Simulation summary

monoclinic rubidium ditungstate (Rb₂W₂O₇) (space group P2₁/c) | HSE06, on the structure from r2SCAN | ion-clamped dielectric constant from the HSE06 hybrid functional: 3.56
tetragonal titanium tin oxide Ti₂SnO₆ (space group P4₂/mnm) | HSE06, on the structure from r2SCAN | ion-clamped dielectric constant from the HSE06 hybrid functional: 5.22
orthorhombic scandium(III) selenide (Sc₂Se₃) (space group Fddd) | HSE06, on the structure from r2SCAN+rVV10 | ion-clamped dielectric constant from the HSE06 hybrid functional: 7.70
SrCaLaBiO6 (space group Pc) | HSE06, on the structure from r2SCANh | ion-clamped dielectric constant from the HSE06 hybrid functional: 3.90
Lu2TiO5 (space group Cmcm) | HSE06, on the structure from r2SCAN+rVV10 | ion-clamped dielectric constant from the HSE06 hybrid functional: 3.85
rhombohedral copper tantalum oxide CuTaO₃ (space group R-3c) | HSE06, on the structure from r2SCANh | ion-clamped dielectric constant from the HSE06 hybrid functional: 6.00
HgP2 (space group P63/mmc) | HSE06, on the structure from r2SCAN+rVV10 | ion-clamped dielectric constant from the HSE06 hybrid functional: 19.61
Al2GeO4 (space group Ama2) | HSE06, on the structure from r2SCAN | ion-clamped dielectric constant from the HSE06 hybrid functional: 3.04
LiNb2O5 (space group P21/c) | HSE06, on the structure from r2SCANh | ion-clamped dielectric constant from the HSE06 hybrid functional: 7.04